Computed values

scacchite (manganese(II) chloride) (R-3m, #166) was studied in LDA (remark: not the ground state), where its largest spin moment on one atom equals 4.325 μB.
Within PBE, InAlPSb (P3m1) is found to have a volume of 28 Å³/atom.
Within LAK, substitutional Ga on the Pt site (next to 1 Ge, 2 Ir, 2 Pt and 5 Si) in GeIrPt3Si3 (Pm, #6) (Ga doping level: 16.7%) is found to have a density of states within about 0.4 eV of the Fermi level of 0.262 states/eV per atom.
Within PBEsol, the (100) surface of AlAs2Ga2Sb (I-4m2, #119) (6.3 Å thick film) (remark: doubtful: it includes the strain energy of another functional's geometry) is found to have a surface energy of 0.7 J/m2.
Within HSE06@PBE, the (10-10) surface of wurtzite Si0.5Ge0.5 (H-capped slab of thickness 13.5 Å) is found to have an electron affinity of 3.3 eV.
Within PBE, Ru substituting for Mo in a sheet of WMoO4 (1 in 6) is found to have an ionization energy of 6.1 eV.
Within rev-vdW-DF2, substitutional Sb on the Zr site in ordered Zr0.5Ti0.5S1.5Se0.5 (P3m1, #156) (1-in-4 replacement) is found to have a substitution energy of 4.8 eV.
Within WC, the (11-20) surface of CuPt-ordered InSb0.5As0.5 (R3m, #160) (6.7 Å thick film) is found to have an ionization energy of 4.7 eV.
The (100) surface of theta-alumina (5.8 Å thick film) was studied in r2SCAN, where its electron affinity equals 2.1 eV. In the lab, Al2O3 (phase not stated) shows an electron affinity of 1.92 eV.
Substitutional Ag on the Cd site (site 3 of 5) in ordered CdSe0.4Te0.6 (Cm, #8) (1-in-15 replacement) was studied in WC (remark: doubtful), where its net spin moment of the cell equals 0.487 μB and its largest spin moment on one atom equals 0.084 μB.
BiS3Sb3Te3 (Cm, #8) was studied in PET-MAD-S 1.6+D3(BJ) (machine-learned potential) (remark: without LO-TO splitting), where its top optical phonon equals 313 cm-1.
A (0001) film of Pt2Rh (about 14 Å thick ({111} on the underlying cubic axes)) was studied in PBE, where its density of states within about 0.2 eV of the Fermi level equals 2.049 states/eV per atom.